Compound, Space group, Functional, Remark, Highest zone-center phonon frequency [cm⁻¹]
CsRbPtC2, P3m1, PBEsol, without LO-TO splitting, 1794
SrSbS2I, No. 11, PBEsol, without LO-TO splitting, 342